{"formula": "Nb3Mo4", "sg": "R-3", "xc": "rMS-RPBEl", "average DOS within approximately ±0.4 eV of the Fermi level [states/eV per atom]": 0.618}
{"formula": "In2PAs", "sg": "P4/mmm", "case": "Sb substituting for As, 1 in 8", "xc": "HSE06", "average DOS within approximately ±0.4 eV of the Fermi level [states/eV per atom]": 0.425}
{"formula": "Sc3SiC", "sg": "Pm-3m", "case": "neutral Si-on-C antisite, 35 atoms per supercell", "xc": "HSE06", "average DOS within approximately ±0.4 eV of the Fermi level [states/eV per atom]": 0.367}
{"formula": "CuGeAsSe", "sg": "R3m", "case": "neutral Cu-on-As antisite, 28-atom cell", "xc": "optB86b-vdW", "average DOS within approximately ±0.4 eV of the Fermi level [states/eV per atom]": 0.252}
{"formula": "Zr2MnCu intermetallic", "sg": "P4/mmm", "case": "Ti substitutional on Mn, 1 of 8 replaced", "xc": "PBEsol", "average DOS within approximately ±0.4 eV of the Fermi level [states/eV per atom]": 0.974, "spin polarization around the Fermi energy [%]": 0.81, "total spin moment per cell [μ_B]": 1.162, "largest on-site spin moment [μ_B]": 0.638}
{"formula": "Ba4BiP (barium bismuth phosphide)", "sg": "P4/mmm", "xc": "PBEsol", "average DOS within approximately ±0.4 eV of the Fermi level [states/eV per atom]": 0.720}
{"formula": "Mn2Ni5Ge (manganese nickel germanide)", "sg": "Pbam", "case": "neutral Ni monovacancy (site 2 of 3), 32 atoms per supercell", "xc": "PBEsol", "average DOS within approximately ±0.4 eV of the Fermi level [states/eV per atom]": 0.618, "spin polarization around the Fermi energy [%]": -7.92, "total spin moment per cell [μ_B]": 37.29, "largest on-site spin moment [μ_B]": 3.455}
{"formula": "Cr12IrRh3", "sg": "Fm-3", "xc": "vdW-DF3-opt2", "average DOS within approximately ±0.4 eV of the Fermi level [states/eV per atom]": 1.419}
{"formula": "fcc Co", "case": "substitutional Sc, 1 of 27 replaced", "xc": "r2SCAN", "average DOS within approximately ±0.4 eV of the Fermi level [states/eV per atom]": 0.741, "spin polarization around the Fermi energy [%]": -64.82, "largest on-site spin moment [μ_B]": 1.960}
{"formula": "Y8PSe4S3", "sg": "R-3m", "case": "neutral C in an interstitial position, 32 atoms per supercell", "xc": "HSEsol", "average DOS within approximately ±0.4 eV of the Fermi level [states/eV per atom]": 0.303}
{"formula": "W3Mo intermetallic", "sg": "Fm-3m", "case": "Ta substitutional on W (next to 8 W), 1 of 24 replaced", "xc": "PBEsol", "remark": "doubtful", "average DOS within approximately ±0.4 eV of the Fermi level [states/eV per atom]": 0.537}
{"formula": "BaCaLa2Rh", "sg": "P2/m", "case": "Cd substituting for Ca, 1 in 6", "xc": "BEEF-vdW", "average DOS within approximately ±0.4 eV of the Fermi level [states/eV per atom]": 1.123}
{"formula": "PdAuAgCu intermetallic", "sg": "P4mm", "case": "Hg substitutional on Au, 1 of 8 replaced", "xc": "rMS-RPBEl", "average DOS within approximately ±0.4 eV of the Fermi level [states/eV per atom]": 0.340}
{"formula": "In3GaNAs3", "sg": "P1", "xc": "HSE06", "average DOS within approximately ±0.4 eV of the Fermi level [states/eV per atom]": 0.052}
{"formula": "Ag4Zn2Al", "sg": "Cmmm", "case": "Sn substituting for Al, 1 in 4", "xc": "SOGGA11", "average DOS within approximately ±0.4 eV of the Fermi level [states/eV per atom]": 0.278}
{"formula": "BaAlP2O8", "sg": "P-3m1", "xc": "HISS+SOC", "average DOS within approximately ±0.4 eV of the Fermi level [states/eV per atom]": 0.431}
{"formula": "Pt7Cu intermetallic", "sg": "Fm-3m", "case": "Mg substitutional on Pt (next to 2 Cu and 10 Pt), 1 of 28 replaced", "xc": "HSE06", "average DOS within approximately ±0.4 eV of the Fermi level [states/eV per atom]": 0.743}
{"formula": "TaNbN2", "sg": "P321", "xc": "r2SCAN+SOC", "average DOS within approximately ±0.4 eV of the Fermi level [states/eV per atom]": 0.116}
{"formula": "Ir3PtGa4 intermetallic", "sg": "P4/mmm", "case": "neutral Ga monovacancy (14-fold site), 32 atoms per supercell", "xc": "r2SCAN", "average DOS within approximately ±0.4 eV of the Fermi level [states/eV per atom]": 0.275}
{"formula": "NiAs-type SnCu", "sg": "P63/mmc", "case": "In substituting for Sn, 25% In", "xc": "r2SCAN", "average DOS within approximately ±0.4 eV of the Fermi level [states/eV per atom]": 0.292}
{"formula": "MoVSe2Te2", "sg": "Pm", "xc": "v2-sregTM", "average DOS within approximately ±0.4 eV of the Fermi level [states/eV per atom]": 0.534, "spin polarization around the Fermi energy [%]": -18.10, "largest on-site spin moment [μ_B]": 0.749}
{"formula": "BaPtGa intermetallic", "sg": "P2_13", "xc": "r2SCAN", "average DOS within approximately ±0.4 eV of the Fermi level [states/eV per atom]": 0.579}
{"formula": "Mn3Ga4", "sg": "R-3m", "case": "neutral Ga vacancy (11-fold site), 28-atom cell", "xc": "optPBE-vdW", "average DOS within approximately ±0.4 eV of the Fermi level [states/eV per atom]": 0.642, "spin polarization around the Fermi energy [%]": -34.12, "total spin moment per cell [μ_B]": 30.25, "largest on-site spin moment [μ_B]": 2.850}
{"formula": "Sc4Os7Ge6", "sg": "Im-3m", "case": "neutral Sc vacancy, 34-atom cell", "xc": "PBEsol", "average DOS within approximately ±0.4 eV of the Fermi level [states/eV per atom]": 0.745}
{"formula": "Zr2PdAu intermetallic", "sg": "P4/mmm", "case": "Cu substitutional on Au, 1 of 8 replaced", "xc": "optB88-vdW", "average DOS within approximately ±0.4 eV of the Fermi level [states/eV per atom]": 0.997}
{"formula": "Si2C", "sg": "I-4m2", "xc": "r2SCAN+rVV10", "average DOS within approximately ±0.4 eV of the Fermi level [states/eV per atom]": 0.123}
{"formula": "ZrFe10Si2 (zirconium iron silicide)", "sg": "C2/m", "xc": "LDA", "average DOS within approximately ±0.4 eV of the Fermi level [states/eV per atom]": 0.813, "spin polarization around the Fermi energy [%]": -17.10, "largest on-site spin moment [μ_B]": 2.465}
{"formula": "V6IrAl intermetallic", "sg": "Pm-3", "case": "Ag substitutional on Ir, 1 of 4 replaced", "xc": "LDA", "average DOS within approximately ±0.4 eV of the Fermi level [states/eV per atom]": 1.109}
{"formula": "U3Fe2NiAl3 intermetallic", "sg": "P-62m", "case": "Zn substitutional on Al, 1 of 9 replaced", "xc": "PBEsol", "remark": "doubtful", "average DOS within approximately ±0.4 eV of the Fermi level [states/eV per atom]": 1.636, "spin polarization around the Fermi energy [%]": 39.72, "total spin moment per cell [μ_B]": 8.985, "largest on-site spin moment [μ_B]": 1.169}
{"formula": "Zr2V3Al intermetallic", "sg": "R-3m", "case": "neutral Al monovacancy, 24 atoms per supercell", "xc": "LAK", "average DOS within approximately ±0.4 eV of the Fermi level [states/eV per atom]": 1.517}
{"formula": "SnSTe", "sg": "R3m", "case": "neutral S vacancy (site 1 of 2), 24-atom cell", "xc": "HSE06", "average DOS within approximately ±0.4 eV of the Fermi level [states/eV per atom]": 0.162}
{"formula": "Ta2Mo5C3N4", "sg": "P-6m2", "case": "B substitutional on C (next to 3 Mo and 3 Ta), 16.7% B doping", "xc": "MS1", "average DOS within approximately ±0.4 eV of the Fermi level [states/eV per atom]": 0.442}